Compound  System  Functional  Calculated widest gap near the Fermi level [eV]  Calculated gap between filled and empty levels [eV]
wolframite indium niobate  Lu_Nb defect, 1 of 4 replaced  AM05  2.941  0.000